With r2SCAN meta-GGA, we obtain for monoclinic Mg₄O₅Zn(100) surface (space group C2/m) (17.2 Å film) an E_surf of 3.3 J m⁻².
Calculations on hcp cobalt metal(0001) surface (12.1 Å film) with MEAM (force field) yield an E_surf of 2.1 J m⁻². As measured, Co (β (HCP), P63/mmc) has a mean surface energy of 2.1 J/m².
Calculations on the (11-20) surface of CuCrS2 (space group R3m) (6.9 Å film) with PET-OMat-S (machine-learned potential) yield an E_surf of 0.6 J m⁻².
With MS2, we obtain for rock salt magnesium monosulfide(001) surface (7.8 Å film) (remark: doubtful: it includes the strain energy of another functional's geometry) an E_surf of 0.5 J m⁻².
With DFT (PBE), we obtain for rhombohedral CuTa(101̄0) surface (space group R3̄m) (6.4 Å film) (remark: doubtful: it includes the strain energy of another functional's geometry) an E_surf of 1.7 J m⁻².
Calculations on the (001) surface of tetragonal scheelite BiVO4 (space group I41/a) (8.7 Å film) with optB86b-vdW (remark: doubtful: it includes the strain energy of another functional's geometry) yield an E_surf of 0.7 J m⁻².
Calculations on the (100) surface of Si2CGe (space group Pmn21) (8.6 Å film) with DFT (PBE) yield an E_surf of 1.0 J m⁻².
With DFT (PBE), we obtain for orthorhombic vanadium(IV) oxide(010) surface (space group Pnma) (7.7 Å film) an E_surf of 0.4 J m⁻².
Calculations on the (100) surface of ZrTiO4 (space group I-4m2) (7.8 Å film) with DFT (PBEsol) yield an E_surf of 0.7 J m⁻².
With DFT (PBEsol), we obtain for the (010) surface of CaF2 (space group Pnma) (5.3 Å film) an E_surf of 0.6 J m⁻². Measurements on CaF2 (phase not stated) find a surface energy of 0.45 J/m² (78 K).
Calculations on 6H-zinc(II) sulfide(101̄0) surface (space group P6₃mc) (7.8 Å film) with PET-OMat-S (machine-learned potential) yield an E_surf of 0.7 J m⁻².
With DFT (PBE), we obtain for orthorhombic Ge₂PbSi(100) surface (space group Pmn2₁) (10.5 Å film) an E_surf of 0.6 J m⁻².
With PET-OMAD-S (machine-learned potential), we obtain for the (10-10) surface of Na2AgSn (space group P63/mmc) (12.6 Å film) an E_surf of 0.6 J m⁻².
With PET-OMAD-S (machine-learned potential), we obtain for tetragonal Ag₂Sc(100) surface (space group I4/mmm) (3.6 Å film) an E_surf of 1.6 J m⁻².
With DFT (PBE), we obtain for wurtzite indium mononitride(101̄0) surface (space group P6₃mc) (9.2 Å film) an E_surf of 1.2 J m⁻².
With DFT (PBE), we obtain for rhombohedral CNNaO(112̄0) surface (space group R3m) (6.9 Å film) (remark: doubtful: it includes the strain energy of another functional's geometry) an E_surf of 0.3 J m⁻².